Calculated properties

Calculations on O'-form phosphorus pentoxide (300 K) with r²SCAN+rVV10 yield a median velocity of phonons carrying heat along the best-conducting direction of 3.4 km/s and a median lifetime of the phonons responsible for heat conduction along the easiest heat-flow direction of 3.6 ps.
With r²SCAN+U, we obtain for Ni2FeGeO6 (P1) (remark: without LO-TO splitting) a maximum zone-center phonon frequency (no LO-TO splitting) of 707 1/cm.
With r²SCAN+rVV10, we obtain for Hg3Te2Br2 (I2_13) a constant-volume specific heat (Cv, 298 K) of 0.169 J g⁻¹ K⁻¹.
With r²SCAN and r²SCAN+rVV10, we obtain for RbAs (P2_12_12_1) a maximum Pockels coefficient r_max of 1.16 pm/V, a (n³r)_max of 18.9 pm/V and a highest n³r normalized by the relative permittivity in the field direction of 2.11 pm/V.
Calculations on BaAu2SiSe3S (P1) (600 K) with r²SCAN+rVV10 yield an upper cut-off frequency enclosing 50% of the integrated spectral thermal conductivity κ(ω) of 26 1/cm and an upper cut-off frequency enclosing 90% of the integrated spectral thermal conductivity κ(ω) of 68 1/cm.
Calculations on electron carriers in Mg4Se3S (R3m) with r²SCAN + SOC yield a Seebeck coefficient at 900 K and a carrier concentration of 1e+18 cm⁻³ of -462 uV/K, a Seebeck coefficient at 900 K and a carrier concentration of 1e+19 cm⁻³ of -270 uV/K and a Seebeck coefficient at 900 K and a carrier concentration of 1e+20 cm⁻³ of -128 uV/K.
Calculations on Y5MgAg4 (P4/mmm) with r²SCAN yield a Drude plasma energy of 4.2 eV, a r.m.s. band velocity at the Fermi level of 0.48 ×10⁶ m/s, a density of states at the Fermi level for both spins of 0.70 per eV per atom, a λe-ph of 0.39, a λtr of 0.44 and a phonon energy at which the cumulative transport electron-phonon coupling reaches half its total of 8.6 meV.
Calculations on MgMnSi2O6 (C2/c) (at 600 K) with r²SCAN+U yield a median free path of the heat carriers of 3.4 nm, a median velocity of the phonons responsible for heat conduction of 3.4 km/s and a median relaxation time of heat-carrying phonons of 1.1 ps.